[r2SCAN meta-GGA] TiVCo2 (P4/mmm, tetragonal): L* value = 78, CIELAB a* = -1, colour coordinate b* = -3, CIELAB chroma C* = 3
[r²SCAN + spin-orbit coupling] Hg3TeO6 (Ia-3, cubic): spin splitting ΔE_VB = 0.00 meV, valence-band spin-splitting constant = 0.00 eV Å, conduction-band spin splitting = 0.00 meV, conduction-band spin-splitting coefficient α = 0.00 eV Å
[r²SCAN+rVV10] Sr4PtAsO (I4mm): reflectance at a wavelength of 450 nm = 36 %, reflectance at a wavelength of 550 nm = 25 %, reflectance at a wavelength of 633 nm = 32 %, reflectance at a wavelength of 650 nm = 30 %
[r2SCAN meta-GGA] Sc4CoRu3 (I4/mmm): magnetic moment per atom = 0.00 μB/atom